First-principles data

TaSe2, sheet, on the lattice of MoSe2 | PBE+rVV10L | work function Φ 5.25 eV